First-principles data

Formula	Space group	Method	Remark	Formation energy [eV/atom]
HfNbCS	P3̄m1, No. 164	TPSS	doubtful: it includes the strain energy of another functional's geometry	-1.20